At the r2SCAN+U shifted to the HSE06 gap level, Fe(NH3)2PO4 in P21/c shows a threshold energy for direct absorption of 1 per micrometer of 3.99 eV, a theoretical absorption onset relative to the band gap of 0.02 eV, a threshold energy for direct absorption of 10 per micrometer of 4.20 eV, a direct absorption coefficient at 589 nm of 0.00 per μm and an ideal solar cell efficiency η (thickness L = 0.5 μm, direct absorption) of 0.0 %.
According to r2SCAN+U shifted to the HSE06 gap, monoclinic Cr2GaNa3O6 in C2/m has a threshold energy for direct absorption of 1 per micrometer of 5.35 eV, a theoretical absorption onset relative to the band gap of 0.08 eV, a threshold energy for direct absorption of 10 per micrometer of 5.51 eV, a direct absorption coefficient at 589 nm of 0.00 per μm and an ideal solar cell efficiency η (thickness L = 0.5 μm, direct absorption) of 0.0 %.